tetragonal SmAg₂Ge₂ (I4/mmm) / r²SCAN / nearest-neighbour spacing d(Ge–Ge): 2.41 Å / d$_{NN}$(Ag–Ge): 2.64 Å / d$_{NN}$(Sm–Ge): 3.23 Å
intermetallic Nb$_{12}$ZnGa$_{3}$ (Pmmm) / r²SCAN / spectral width of the hyperbolic regime: 0.00 eV / interband ε$_{2}$ averaged over 800–2500 nm: 48
lanthanum copper silicide LaCu$_{9}$Si$_{4}$ (I4/mcm) / r²SCAN / Si 3p orbital occupancy per atom: 3.3 / Si 3p-band center vs. E$_{F}$ (occupied states): -4.37 eV
strontium palladium silicide Sr$_{2}$Pd$_{12}$Si$_{7}$ (P$\bar{6}$) / r²SCAN / interband part of Im ε(ω) at a photon energy of 0.5 eV: 81 / interband part of Im ε(ω) at a photon energy of 0.75 eV: 56 / interband part of Im ε(ω) at a photon energy of 1 eV: 46 / interband part of Im ε(ω) at a photon energy of 1.25 eV: 31 / interband part of Im ε(ω) at a photon energy of 1.5 eV: 22 / interband part of Im ε(ω) at a photon energy of 2 eV: 16
C$_{3}$H$_{3}$F$_{3}$NNaO$_{3}$S (Pnma) / r²SCAN+rVV10 / hole DOS mass m$_{dh}$: 7.8 m_0 / N$_{V}$ (300 K): 5.5e+20 per cm³ / E(VB) − E(VB−1): 0.00 eV
cesium molybdenum telluride CsMo$_{6}$Te$_{7}$ (R$\bar{3}$) / r²SCAN+rVV10 / cesium electric field gradient (V$_{zz}$): 3.02 ×10²¹ V/m² / (V$_{xx}$ − V$_{yy}$)/V$_{zz}$ at the Cs site: 0.00 / size of the Cs NMR quadrupolar coupling C$_{Q}$: 0.250 MHz / highest zero-field quadrupole resonance frequency of the Cs nuclei: 0.054 MHz
cobalt scandium selenide CoSc$_{6}$Se$_{5}$ (C2/m) / HSE / calculated minimum direct energy gap: 0.40 eV
RhSi2 (Cmce) / r²SCAN / C$_{abs}$/V of a small sphere in water (400–700 nm): 16 μm²/μm³ / C$_{abs}$/V of a small sphere in water (700–1350 nm): 7.1 μm²/μm³
yttrium manganese germanide YMnGe (P4/nmm) / r²SCAN / total magnetic moment per atom: 0.00 Bohr magnetons per atom
MgRbSbS$_{3}$ (P2$_{1}$/m) / r²SCAN+rVV10 / m$_{h}$* along b: 0.96 m_0 / hole mass m$_{h}$ at 3 degrees from [101]: 3.2 m_0 / hole effective mass along [10$\bar{1}$]: 20 m_0
intermetallic Sr$_{2}$PdPt$_{3}$In$_{4}$ (P$\bar{4}$m2) / r²SCAN / calculated density: 9.40 g/cc
intermetallic RuPdPt$_{6}$ (P4/mmm) / r²SCAN / absolute local spin moment on Ru including SOC: 1.49 μ_B
sodium cadmium aluminum chloride NaCdAlCl$_{6}$ (P312) / r²SCAN+rVV10 shifted to the HSE06 gap / E$_{onset}$ (direct absorption, α = 1/μm): 5.81 eV / calculated onset energy in excess of the band gap E$_{g}$: 0.16 eV / E$_{onset}$ (direct absorption, α = 10/μm): 6.39 eV / α at 589 nm (direct transitions only): 0.00 per μm / theoretical maximum power conversion efficiency of a 0.5 μm thick solar cell from direct absorption: 0.0 %
NaMnMoF6 (P-31c) / r²SCAN+U / VBM offset between the two spin channels: 3.09 eV / energy separation between the spin-up and spin-down conduction band minima: 0.53 eV
intermetallic Ti$_{3}$Zn$_{2}$Al$_{4}$ (C2/m) / r²SCAN / shear modulus μ: 89.0 GPa / Young's modulus E: 214 GPa / Poisson's ratio σ: 0.20 / calculated density: 4.55 g/cc / bulk modulus (K): 119 GPa / universal anisotropy: 0.05
Pu3GeC (P63/mmc) / r²SCAN / orbital-resolved DOS at E$_{F}$ for Pu 6d (eV⁻¹ per Pu atom): 0.13 / orbital-resolved DOS at E$_{F}$ for Pu 5f (eV⁻¹ per Pu atom): 1.36 / orbital-resolved DOS at E$_{F}$ for Ge 4s (eV⁻¹ per Ge atom): 0.012 / orbital-resolved DOS at E$_{F}$ for Ge 4p (eV⁻¹ per Ge atom): 0.069 / orbital-resolved DOS at E$_{F}$ for C 2p (eV⁻¹ per C atom): 0.064